Calculated properties

Calculations on Sn(NMe2)4 adsorbed on hydroxylated wurtzite ZnO(10-10), with 3.0 terminal OH, 3.0 bridging OH and 3.0 H2O per nm² (coverage 0.75 per nm², intact) with ωB97M-V//r²SCAN+rVV10 (remark: not checked against measurements; at best metastable, as a reacted form is lower in r2SCAN+rVV10) yield an adsorption energy E_ads (negative = exothermic) of -1.14 eV. Calculations on the ethanethiol/Nb(110) adsorption system with a bare substrate surface (coverage 0.81 per nm², intact) with rev-vdW-DF2 (remark: the same calculation in r2SCAN+rVV10 missed its lab check; at best metastable, as a reacted form is lower in r2SCAN+rVV10) yield an adsorption energy E_ads (negative = exothermic) of -1.60 eV. With ωB97M-V//r²SCAN+rVV10, we obtain for SiMe3Cl adsorbed on bare Ge(111), with adatoms and rest atoms (2×2) (coverage 0.60 per nm², intact) (remark: the same calculation in r2SCAN+rVV10 missed its lab check) an adsorption energy E_ads (negative = exothermic) of -0.55 eV. Calculations on Cu(P(CH3)3)(acac) adsorbed on Al-terminated θ-CuAl2(001) precovered with 10.9 Al per nm² (1.83 nm² cell, acac: acetylacetonate) with optB88-vdW//rev-vdW-DF2 (remark: the same calculation in rev-vdW-DF2 missed its lab check on clean surfaces; the surface itself rearranges; an adsorbed state may be short-lived; it may split as it lands) yield an E_ads (negative if bound) of -3.22 eV. With rev-vdW-DF2, we obtain for CH3OH* on Si-terminated ZrSi2(021) (c < a < b) (remark: this method missed its lab check) an E_ads (negative if bound) of -0.74 eV and a formation energy taking CH4(g), H2O(g) and H2(g) as reference states of 0.43 eV. With optB88-vdW//rev-vdW-DF2, we obtain for CO_ads on iridium (100) (remark: the same calculation in rev-vdW-DF2 missed its lab check) an E_ads (negative if bound) of -2.20 eV and a formation energy taking CH4(g), H2O(g) and H2(g) as reference states of 0.43 eV. Calculations on SiH3CH3 on Si-terminated NbSi2(10-12) with 9.1 Cl atoms per nm² preadsorbed (1.53 nm² cell) with optB88-vdW//rev-vdW-DF2 (remark: the same calculation in rev-vdW-DF2 missed its lab check on clean surfaces; the surface itself rearranges; an adsorbed state may be short-lived; the layer has a lower arrangement that the search missed; the search may have missed a lower arrangement of the layer; may include a further rebuilding of the surface) yield an E_ads (negative if bound) of -0.48 eV. With optB88-vdW//rev-vdW-DF2, we obtain for Al(CH3)2Cl_ads on rhodium (100) (remark: the same calculation in rev-vdW-DF2 missed its lab check; some starts fell apart, so it may be short-lived) an E_ads (negative if bound) of -2.15 eV and a reaction energy to form it from solid aluminum and gaseous CH4, HCl and H2 of -2.22 eV. With RPBE//rev-vdW-DF2, we obtain for AlH(CH3)2 adsorbed on Al-terminated γ-TiAl(110) precovered with 3.7 CH3CH(CH3)O per nm² (1.37 nm² cell) (remark: the same calculation in rev-vdW-DF2 missed its lab check on clean surfaces; an adsorbed state may be short-lived; the search may have missed a lower arrangement of the layer) an E_ads (negative if bound) of -0.23 eV. With rev-vdW-DF2, we obtain for HCOOH adsorbed on Mo(110) precovered with 3.6 PF3 per nm² (1.12 nm² cell) (remark: this method missed its lab check on clean surfaces) an E_ads (negative if bound) of -1.84 eV and an E_ads − E_ads(clean surface), positive if weaker of -0.15 eV. With RPBE-D3//r²SCAN+rVV10, we obtain for α-cristobalite SiO2(101) with 4.9 F per nm² and adsorbed Cl2 (coverage 0.61 per nm², intact) (remark: not checked against measurements) an adsorption energy E_ads (negative = exothermic) of -0.22 eV. Calculations on MoCl4 on Si-terminated Mo3Si(110) with 5.9 I atoms per nm² preadsorbed (1.35 nm² cell) with r²SCAN+rVV10//rev-vdW-DF2 (remark: the same calculation in rev-vdW-DF2 missed its lab check on clean surfaces) yield an E_ads (negative if bound) of -0.44 eV.